DFT results

| formula | symmetry | case | method | remark | result |
|---|---|---|---|---|---|
| α-quartz SiO2 | P3221 | vanadium (V, which isn't a vacancy) on Si's site, charge 0, spin 1/2, about C2 symmetry, nucleus: V with 4 O at 1.76 to 1.77 Å, part of the defect and with the most spin | HSE06 hybrid DFT | - | Voronoi atomic spin population ρ 0.921 electrons; s-orbital spin population in the atom's PAW sphere 0.006 electrons; p contribution to the site's PAW-sphere spin magnetisation 0.004 electrons; Nd↑ − Nd↓ in the atom's PAW sphere 0.918 electrons |
| m-HfO2 | - | Cu_Hf, charge -2, spin 1/2, about C1 symmetry, nucleus: Cu with 4 O at 1.91 to 2.11 Å, part of the defect and with the most spin | DD-PBE0 on HSE06 geometries | - | Voronoi atomic spin population ρ 0.734 electrons |
| 3C-SiC | - | B_C, 3C polytype, charge 0, spin 1/2, about C1 symmetry, nucleus: C with 4 Si at 1.88 to 1.91 Å, 3.04 Å from the atom with the most spin | r2SCAN on HSE06 geometries | - | Voronoi atomic spin population ρ 0.055 electrons |
| diamond cubic Si | Fd-3m | Pt on Si's site next to interstitial O, charge +1, spin 1/2, about Cs symmetry, nucleus: Si with 4 Si at 2.35 to 2.37 Å, 4.01 Å from the atom with the most spin, mean of 2 alike | r2SCAN on HSE06 geometries | probably depends on the cell's size | Voronoi atomic spin population ρ 0.029 electrons |
| beta-Si3N4 | - | V_N, charge 0, spin 1/2, on the N site with 3 Si at a mean 1.73 Å, about Cs symmetry, nucleus: Si with 3 N at 1.76 to 1.80 Å, 3.02 Å from the atom with the most spin | r2SCAN on HSE06 geometries | - | Voronoi atomic spin population ρ 0.101 electrons |
| Si2N2O | Cmc21 | Zn on Si's site, charge -1, spin 1/2, about C1 symmetry, nucleus: Si with 1 O at 1.62 Å and 3 N at 1.71 to 1.73 Å, 1.73 Å from the atom with the most spin, the lower in isotropic coupling's size of 2 such | DD-PBE0 on HSE06 geometries | - | Voronoi atomic spin population ρ 0.005 electrons |